Te on Cd's site in zinc-blende CdTe (space group F-43m) (in the growth that favours it most) was studied in r²SCAN+rVV10 with HSE06 band edges, where its formation energy with Fermi level in mid gap equals 1.46 eV. Within DD-RSH-CAM, Tm_Na in K₃Na₂SnP₃ (space group Cmce) (8d site (0.24, 0, 0)) (remark: 4f levels left out) is found to have a transition level above valence band (+2/+1) of 1.61 eV, a transition level below conduction band (+2/+1) of 0.65 eV, a transition level above valence band (+1/0) of 1.84 eV and a transition level below conduction band (+1/0) of 0.42 eV. Within DFT-HSE06, V_Bi in strontium bismuth tantalate (space group Aea2) (remark: By its imaginary polar vibration the perfect crystal would distort at 0 K, and these numbers are for the undistorted form) is found to have a transition level above valence band (+2/+1) of 1.00 eV, a transition level below conduction band (+2/+1) of 2.69 eV, a transition level above valence band (+1/-3) of 1.73 eV and a transition level below conduction band (+1/-3) of 1.97 eV. Hᵢ in Ruddlesden-Popper barium orthostannate was studied in DFT-HSE06, where its transition level above valence band (+1/-1) equals 3.49 eV and its transition level below conduction band (+1/-1) equals 0.88 eV. ZrNiGa₂(101) (space group I4mm) (top layer Ni, then Ga) was studied in DFT-r2SCAN, where its work function equals 4.48 eV. Within DFT-HSE06, the Fᵢ–Fᵢ complex in α-quartz silica is found to have a net spin moment (charge -2) of 0 μB. Within DFT-HSE06, AgTiF₆(011̄) (space group P1̄) (top layer F, then 2 F, from the bulk band edges) is found to have an ionization potential of 10.27 eV. FeCoP (space group Pnma) was studied in DFT-r2SCAN, where its calculated band gap equals 0.00 eV. Within DFT-HSE06, the (110) surface of CsLiCdP2O7 (space group Pmc21) (ending in 2 Cs over O, from the bulk band edges) is found to have an electron affinity of 1.27 eV. Within DFT-HSE06, Cs₂PdH₄(101) (space group P4₂/mnm) (top layer Cs, then 2 H, from the bulk band edges) is found to have an ionization potential of 4.74 eV. As on Ge's site next to Sb on Ge's site in diamond-cubic Ge (space group Fd-3m) was studied in DFT-HSE06 (remark: shallow levels aren't counted), where its highest stable charge equals 2 e and its lowest stable charge equals 0 e. Sb hopping between interstitial positions in zinc blende boron nitride (-1 charge state) was studied in CCSD(T) embedded in RPA+ (remark: In earlier runs, with structures that HSE06 relaxed itself, its barrier was 5.65 eV, so r2SCAN's may not suit this or the later methods; The region's orbitals weren't clearly set apart from the rest in both structures, so the two regions may not be alike; this method missed its lab check), where its migration barrier (in all three dimensions) equals 5.59 eV.